Compound	Symmetry	System	Method	Remark	Result
stannite Cu2ZnGeTe4	-	Cr replacing Zn, 1 of 4 replaced	HSE06	doubtful: it includes the strain energy of another functional's geometry	ΔE_sub 0.80 eV
Sn2GeS2Se4	C2/m	nanosheet, 1-layer slab	PET-OMat-S+D3(BJ) (machine-learned potential)	-	cleaving energy 0.36 J/m^2
SrMgAg	-	(100) slab, ca. 8 Å thick, in the ordered crystal's own setting, outermost Ag sites occupied by Pt	LDA	-	vacuum work function 3.52 eV
L10 MnPd	P4/mmm	Bi replacing Mn, 1 of 16 replaced	r²SCAN	-	lattice parameter a 2.892 Å; lattice parameter c 3.633 Å; average of the 12 shortest interatomic distances from the doping site 2.863 Å; atomic volume change ΔΩ/Ω0 2.073 %
(010)-oriented Sc6Ge2PTe3 surface	C2/m	11.8 Å thick layer	HSE06	-	DOS within ~0.2 eV of EF 0.278 states/eV per atom
La4GeBiTe2	P2/m	Mo replacing Bi, 1 of 4 replaced	LDA	-	DOS within ~0.4 eV of EF 0.250 states/eV per atom
(110)-oriented Fe2CoNi4 surface	I4/mmm	3.5 Å thick layer	r²SCAN	-	E_surf 2.44 J/m^2
SrMnSi	P4/nmm	-	GGA-PBEsol	-	c13 18.99 GPa; c33 35.70 GPa; c44 19.79 GPa; largest local spin magnetic moment μ_spin 2.016 μ_B; Poisson's ratio (Hill) 0.208; polycrystalline longitudinal sound velocity 4.080 km/s
Co4ZnAl5	P4/mmm	(110) surface, 6.0 Å film	BEEF-vdW	-	DOS within ~0.2 eV of EF 0.749 states/eV per atom
ordered Hf0.25Zr0.5Ti0.25SiO4	P-4m2	-	GGA-PBEsol	-	ΔEf -3.18 eV atom⁻¹
BaNi3Zn2	P6/mmm	-	WC	-	ΔEf -0.14 eV atom⁻¹
K4Hf5O12	P-3m1	neutral K-site vacancy (site 2 of 2), supercell of 42 atoms	Hartree-Fock	-	M_tot per cell 1 μ_B; largest local spin magnetic moment μ_spin 0.607 μ_B